crystal	space group	system	functional	result	measured
CaY₄Si₃O₁₃	P6₃	-	r²SCAN	mass density 4.45 g/cm3; decomposition energy (negative if stable) -15 meV per atom; cohesive energy 6.89 eV per atom	-
BaPb3	Pm-3m	no spin	r2SCAN+rVV10	mass density 9.70 g/cm3; cohesive energy 3.36 eV per atom; DOS at EF 0.20 per eV per atom	BaPb3 (Mg3In type, R-3m): density = 9.62 g/cm³ (single crystal, X-ray density, single-crystal X-ray diffraction)
KAg2VS4	I-4	no spin	r2SCAN+rVV10	calculated minimum direct band gap 1.19 eV	-
Li₃NbO₄	Pmn2₁	-	r²SCAN	incompressibility 63 GPa	-
LiAuSn	P6₃/mmc	-	r²SCAN	E_f -0.42 eV per atom	-
Li₂Co₃VO₈	R3̄m	-	r2SCAN+U	total magnetic moment per atom 0.00 μB/atom	-
Ba₂Pt	P3̄m1	-	r²SCAN	E_f -0.72 eV per atom	-
Li₆Ti₂B₆F₅	R3̄m	-	GGA-PBE	incompressibility 106 GPa	-